Q: What does r2SCAN give for the N-terminated rock-salt TaN(111) / CsCl-type NiAl(110) junction (stack order bottom → top, 11:8 coincidence-lattice match, strained by at most 1.8%, twist angle 8° between consecutive crystals' close-packed rows) (remark: an idealized interface)?
A: The bottom TaN net charge per area (Bader partitioning) is -6.6 e/nm² and the net Bader charge per unit area of the upper NiAl is 6.6 e/nm².